ωB97M-V//ωB97X-D3(BJ) run on gaseous NiCl2(tmeda)⁺, quartet, cation of: dichloro(tetramethylethylenediamine)nickel (remark: a ground state's spin is unsure) finished: electronic energy of the S = 1/2 state relative to the S = 3/2 state = 0.12 eV